CdCr2GeO6 in R3
functional: SevenNet-0 (machine-learned potential)
elastic stiffness constant C44: 65.48 GPa
isotropic Poisson ratio (VRH): 0.331
longitudinal acoustic velocity (polycrystalline average): 6.678 km/s
S-wave velocity of the polycrystalline material: 3.358 km/s
ΘD (elastic): 505.8 K

B6NP5 in Pmm2
functional: PBEsol
bulk modulus: 183 GPa

Co2Ge2W in I4/mmm
functional: PBEsol
ΔHf: 0.22 eV/atom

C22H12N2O2S in P-1, at 4 GPa
functional: r²SCAN+D3(BJ)
remark: doubtful: the cell isn't fully relaxed
wavenumber of the lowest-lying optical phonon at the Brillouin zone centre (negative if imaginary): 54.97 cm-1

Al11Cr4 in P-1
functional: PBEsol
remark: doubtful: the cell's symmetry or starting geometry may have kept it from a lower structure
V/N: 14.4 Å³/atom

LiLuS2 in R-3m
functional: PET-OMat-S (machine-learned potential)
wavenumber of the lowest-lying optical phonon at the Brillouin zone centre (negative if imaginary): 138.4 cm-1

CuAlTe2 in I-42d, +1.6% uniaxial strain along [100]
functional: HSE12s
theoretical smallest direct gap: 2.307 eV
measured: unstrained CuAlTe2 (I-42d): band gap 2.06 eV

Sr2Sc2O5 in P4/mmm
functional: rigid-ion Morse (force field)
wavenumber of the lowest-lying optical phonon at the Brillouin zone centre (negative if imaginary): 67.89 cm-1

As4BGa4N in Imm2
functional: PET-OMAD-S (machine-learned potential)
ΔHf: 0.03 eV/atom

GeTiO3 in Pm-3m
functional: QSGW
theoretical bandgap energy: 3.41 eV

BaSiZn in P6_3/mmc
functional: MACE-MPA-0 (machine-learned potential)
GH: 28.00 GPa
VRH-averaged elastic modulus E: 69.17 GPa
elastic stiffness constant C11: 88.94 GPa
elastic stiffness constant C12: 25.54 GPa
elastic stiffness constant C13: 24.32 GPa
elastic stiffness constant C33: 68.37 GPa

stillwellite-type calcium borophosphate
functional: MACE-MPA-0 (machine-learned potential)
GH: 54.55 GPa
VRH-averaged elastic modulus E: 138.4 GPa
elastic stiffness constant C11: 181.9 GPa
elastic stiffness constant C12: 70.28 GPa
elastic stiffness constant C13: 49.20 GPa
elastic stiffness constant C33: 194.8 GPa

Mn3Pt in P-4m2
functional: PBEsol
magnetic moment per atom: 0.00 μB per atom

In5AsSb4 in R-3m
functional: PET-MAD-S 1.6 (machine-learned potential)
bulk modulus: 53 GPa

CoGa8La2 in P4/mmm, +1% uniaxial strain along [100]
functional: PBEsol
electronic density of states near the Fermi level (within about 0.4 eV): 0.410 states/eV per atom
E_strain: 0.919 meV atom⁻¹
uniaxial tensile stress (negative in compression): 1.389 GPa

In2Pb2Po2S3 in P-3m1
functional: optB88-vdW
electronic density of states near the Fermi level (within about 0.2 eV): 0.121 states/eV per atom

θ-Al2O3 in C2/m, +3.6% uniaxial strain along [100]
functional: M06
theoretical bandgap energy: 7.46 eV
measured: unstrained Al2O3 (θ, C2/m): band gap 7.4 eV

gallium(III) arsenate in C222_1
functional: r²SCAN
GH: 21.43 GPa
VRH-averaged elastic modulus E: 46.67 GPa
isotropic Poisson ratio (VRH): 0.089
longitudinal acoustic velocity (polycrystalline average): 3.493 km/s
S-wave velocity of the polycrystalline material: 2.347 km/s

RuV4W in P4/mmm
functional: MACE-MPA-0 (machine-learned potential)
elastic stiffness constant C44: 87.69 GPa
isotropic Poisson ratio (VRH): 0.337
longitudinal acoustic velocity (polycrystalline average): 6.401 km/s
S-wave velocity of the polycrystalline material: 3.174 km/s
ΘD (elastic): 440.2 K

AuGa4Pd3Sr2 in P-4m2
functional: mBEEF
electronic density of states near the Fermi level (within about 0.2 eV): 0.495 states/eV per atom

Al5Rh2Ta in I4/mmm
functional: PBEsol
ΔHf: -0.66 eV/atom

AlCuNi in Imma, at 4.5 GPa
functional: LDA
electronic density of states near the Fermi level (within about 0.2 eV): 0.475 states/eV per atom

L12 FeNi3
functional: LDA
magnetic moment per atom: 1.17 μB per atom
measured: saturation moment per atom 1.22 μB (single crystal, 300 K, atomically ordered, volume magnetization)

KNiO6I in P312, +1.2% uniaxial strain along [0001]
functional: r²SCAN
lowest photon energy hν with α ≥ 10 μm⁻¹: 1.938 eV
reflectance at 589 nm: 30.36 %
refractive index at 589 nm: 3.108
k (589 nm): 0.988
refractive index at 193 nm: 1.231
k (193 nm): 0.622